Calculated properties

Ge4Se5S (space group C2/m) by DFT (PBEsol) => theoretical density 5.488 g/cm3, mean distance to the closest neighbouring atom 2.556 Å, a-axis length 16.14 Å, b 3.645 Å, length of lattice vector c 7.572 Å, conventional-cell β 102.9 degrees
BaCu2O3 (space group Cmmm) by SevenNet-0 (machine-learned potential) => modulus of rigidity (Hill average) 40.14 GPa, Hill Young's modulus E_H 105.0 GPa, Poisson's ratio from the Hill-averaged bulk and shear moduli 0.308, polycrystalline longitudinal sound velocity 5.084 km s⁻¹, transverse acoustic velocity v_T in polycrystalline form 2.678 km s⁻¹, elastic Debye temperature θ_D 357.9 K